Compound; Symmetry; Case; Functional; Remark; Result
SnNi2Se3; P-3m1, trigonal; (0001) facet, 10.1 Å film; PBEsol; -; density of states N(E) averaged over approximately EF ± 0.2 eV 0.627 states/eV per atom
NbWMo2Se8; Cm; neutral Se vacancy (site 2 of 8), 24-atom cell; HSE06; doubtful: the cells may differ in a second way, such as a distortion that only some of them made, so their differences needn't come from the stated change; density of states N(E) averaged over approximately EF ± 0.4 eV 0.185 states/eV per atom
TiAuAl; I4mm, tetragonal; (110) facet, 6.2 Å film; r2SCAN; -; computed bandgap 0.00 eV
MgYAg6; C2/m, monoclinic; Ta_{Y} center, 1 in 4; MACE-MPA-0 (machine-learned potential); -; substitution energy 2.79 eV
TiMo4; R-3m, rhombohedral; Sc_{Ti} center, 1 in 7; HSE06; -; density of states N(E) averaged over approximately EF ± 0.4 eV 0.472 states/eV per atom
Be17Zr2; R-3m, rhombohedral; neutral Vac_{Be} center (12-fold site), 38-atom cell; r2SCAN; -; density of states N(E) averaged over approximately EF ± 0.4 eV 0.181 states/eV per atom
Au2Cu8Si; C2/m, monoclinic; (100) facet, 19.0 Å film; HISS; -; computed bandgap 0.00 eV
Ta4Co7IrAl4; Amm2, orthorhombic; middle pair; HSE06; -; "density of states N(E) averaged over approximately EF ± 0.4 eV 0.155 states/eV per atom; spin polarisation near the Fermi level 85.01 %; net spin magnetization integrated over the cell 16 Bohr magnetons; largest local spin magnetic moment μ_spin 1.536 Bohr magnetons"
ordered Pd2ZnSn0.5Ge0.5; P4/mmm, tetragonal; Cd_{Zn} center (8-fold site), 1 in 8; PET-OMat-S (machine-learned potential); -; substitution energy 0.52 eV
Y6CSe3S2; C2/m, monoclinic; (010) facet, 17.4 Å film; r2SCAN; -; density of states N(E) averaged over approximately EF ± 0.2 eV 0.496 states/eV per atom
6H-zinc(II) sulfide; -; Ta_{Zn} center (site 3 of 3), 1 in 18; PBEsol; doubtful: the moment doesn't fit the electron count, so bands are partly filled on this k-mesh; "net spin magnetization integrated over the cell 1.501 Bohr magnetons; largest local spin magnetic moment μ_spin 0.796 Bohr magnetons"
Mg2LaAs2; -; slab cut parallel to the (10-11) plane, about 10 Å thick (on the ordered crystal's own axes); r2SCAN; -; work function Φ 4.46 eV